Computed values

## MgPtPdAl in F-43m, no. 216, (110) surface plane, 13.1-Å-thick slab
HISS results
work function: 4.53 eV

## SrWF5 in C2/c
GGA-PBEsol results
computed electronic gap between occupied and empty levels: 0.000 eV